We ran r2SCAN+U on double perovskite CoMn2ReO6 and found that its maximum atomic magnetic moment μ_max is 4.14 μB, its saturation magnetic polarisation J_s is 0.00 T and its energy gain of the FM state over the most stable alternative spin configuration is -17 meV per magnetic atom.